* rhombohedral Ga₃InN₂As₂ in R3m, no. 160, P = 4 GPa: BEEF-vdW (remark: doubtful: the cell's symmetry or starting geometry may have kept it from a lower structure) volume per atom 18.0 Å^3/atom
* orthorhombic YLa₃Ca₂O₈ in Amm2, no. 38: DFT (PBEsol) absorption edge at α = 10 μm⁻¹ 4.223 eV, 589 nm reflectivity 15.76 %, 589 nm refractive index 2.316, imaginary refractive index (589 nm) 0.000, 193 nm refractive index 2.376, imaginary refractive index (193 nm) 1.367
* cubic IrMo₃N in Pm-3m, no. 221: DFT (PBEsol) volume per atom 13.2 Å^3/atom
* Mn5Rh in Amm2: v2-sregTM calculated bandgap energy 0.00 eV
* tetragonal CdBeGeO₄ in I-4, no. 82: r2SCAN meta-GGA Debye temperature from elastic wave velocities 446.1 K
* monoclinic CoBa₃C₄ in C2/m, no. 12: r2SCAN meta-GGA Debye temperature from elastic wave velocities 210.5 K
* orthorhombic CuFeNb₃ in Fmmm, no. 69, (001) biaxial strain, ε = -0.75%: PET-MAD-S 1.6 (machine-learned potential) E_strained − E_unstrained 1.236 meV/atom, average in-plane stress (tensile positive) -1.607 GPa
* tetragonal NbNiGe₂ in P4/nmm, no. 129, alternating spin-up and spin-down (001) planes: r2SCAN meta-GGA (remark: doubtful: it includes the strain energy of another functional's geometry) energy with respect to the ferromagnetically initialized state -4.91 meV per Ni atom